1. Ti2Mo2C3 (space group C2/m), (101) surface: r²SCAN surface energy 2.21 J/m²
2. VHfO$_4$ (space group #13): r2SCAN+U magnetic moment 0.00 μB per atom